Task: estimate the PBEsol ΔSCF on r²SCAN+rVV10 geometries result for a C atom (bonded to 3 H and C; C-C 1.48 Å) of intact adsorbed acetylacetone (enol) on amine-functionalized monoclinic HfO2(001) bearing 3.8 bridging NH2 and 3.8 bridging OH groups per square nanometer (coverage 0.95 per nm²) (remark: not checked against measurements; the surface is metastable, as it has a lower form; at best metastable, as a reacted form is lower).
Answer: EB(C 1s) − EB(C 1s of C bonded to 3 H and C in gaseous Hacac, 1.49 Å from its heavy neighbor) -0.27 eV

Q: What does PBEsol ΔSCF on HSE06 geometries give for a C atom (bonded to 4 Si at 1.94 to 1.96 Å; 1.2 Å from the defect's centre; 0.6 Å into the 4H-SiC from the interface at the C face (000-1) of 4H-SiC) at an O vacancy (charge 0; 0.6 Å into the amorphous SiO2 from the interface at the C face (000-1) of 4H-SiC) in a stack of nitrided SiO2 on the polar faces of 4H-SiC (remark: atoms' shifts narrowly missed their lab check; one small model of the interface; a lower structure may be missing)?
A: The C 1s core-level shift relative to the same atom in the defect-free structure is -1.24 eV, the initial-state part of the defect-induced C 1s BE shift (same atom, with vs. without the defect) is -1.03 eV and the core-hole screening contribution to the C 1s shift with respect to the same atom in the absence of the defect is -0.21 eV.

Task: estimate the r²SCAN ΔSCF on r²SCAN+rVV10 geometries result for a C atom (bonded to 2 H and 2 C; one of 5 alike) of intact adsorbed (1,5-cyclooctadiene)(ethylcyclopentadienyl)iridium on Ir(111)-(2×2)-O (θ = 1/4, fcc sites) (coverage 0.98 per nm²) (remark: not checked against measurements; the hole is probably overscreened in this small cell; a charge-transfer final state, so the main line may lie higher).
Answer: core-level C 1s binding-energy shift (relative to C bonded to 2 H and 2 C in gaseous Ir(EtCp)(cod), a mean over 5 such atoms, after adding the adsorbate-free surface's work function) 1.14 eV and final-state (screening) part of the C 1s shift (relative to C bonded to 2 H and 2 C in gaseous Ir(EtCp)(cod), a mean over 5 such atoms, after adding the adsorbate-free surface's work function) -0.79 eV

Q: What does PBEsol ΔSCF on r²SCAN+rVV10 geometries give for a C atom (in C6H23HfN6Ti; bonded to 3 H and N; one of 6 alike) of the adsorbed product of the step Hf-N-H* + Ti(NMe2)4 → Hf-N-Ti(NMe2)3* + HNMe2 (earlier: HfCl4 binds at N-H and loses Cl as HCl, then NH3 replaces the grafted group's Cl with NH2, releasing HCl (three times)) on β-Si3N4 (0001) facet functionalized with NH2 at 6.0/nm² and NH at 6.0/nm² (coverage 0.67 per nm²) (remark: not checked against measurements; the product may have lower forms)?
A: The C 1s core-level shift referenced to C with 3 H neighbours and one N neighbour in Ti(NMe2)4 vapour, averaged over 8 such atoms is -1.82 eV.

Task: estimate the HSE06 ΔSCF on r²SCAN+rVV10 geometries result for a C atom (in C6H19AlHfN3O2; bonded to 3 H and N; one of 6 alike) of the adsorbed product of the step Al-O-H* + Hf(NMe2)4 → Al-O-Hf(NMe2)3* + HNMe2 (earlier: AlMe3 monomer binds at O-H and loses Me as CH4, then H2O replaces the grafted group's Me with OH, releasing CH4 (twice)) on α-cristobalite SiO2(101) with 4.9 single silanols per nm² (coverage 0.61 per nm²) (remark: not checked against measurements; the product may have lower forms).
Answer: C 1s core-level shift (CLS) vs. C bonded to 3 H and N in gas-phase TDMAH, averaged over 8 such atoms -0.04 eV

Task: estimate the PBEsol ΔSCF on r²SCAN geometries result for C on O's site next to Sr on Zr's site in monoclinic ZrO2 [P21/c] (charge 0, on the O site with 3 Zr at 2.05 to 2.16 Å, atom: C with 2 O at 1.46 to 1.57 Å, 3 Zr at 2.18 to 2.45 Å and 1 Sr at 2.76 Å, part of the defect) (remark: such values missed their lab check; less sure, as charge may have moved towards the hole).
Answer: C 1s binding energy minus that of interstitial carbon in charge state +4 -5.79 eV

Q: What does PBEsol ΔSCF on r²SCAN+rVV10 geometries give for a C atom (bonded to 3 H and C; one of 4 alike) of intact adsorbed Hf(NEtMe)4 on bare cubic TaN(100), distorted (coverage 0.65 per nm²) (remark: not checked against measurements; the thin slab distorts; the surface is metastable, as it has a lower form; the slab is probably too thin, so it may be 0.4 eV off; the hole is probably overscreened in this small cell; a charge-transfer final state, so the main line may lie higher)?
A: The core-level C 1s binding-energy shift (relative to C bonded to 3 H and C in gaseous Hf(NEtMe)4, after adding the adsorbate-free surface's work function) is -0.24 eV.

Q: What does r²SCAN ΔSCF on r²SCAN+rVV10 geometries give for a C atom (in a molecule with no bond to the surface; bonded to 2 H, C and Ru; one of 2 alike) of intact adsorbed tricarbonyl(2,3-dimethylbutadiene)ruthenium on hydroxylated α-Al2O3 (0001) facet with bridge-bonded OH at a surface concentration of 15.3/nm² (coverage 0.73 per nm²) (remark: not checked against measurements)?
A: The core-level C 1s binding-energy shift (relative to C bonded to 2 H, C and Ru in gaseous Ru(dmbd)(CO)3) is -1.32 eV, the initial-state part of the C 1s shift (relative to C bonded to 2 H, C and Ru in gaseous Ru(dmbd)(CO)3) is -0.56 eV and the final-state (screening) part of the C 1s shift (relative to C bonded to 2 H, C and Ru in gaseous Ru(dmbd)(CO)3) is -0.76 eV.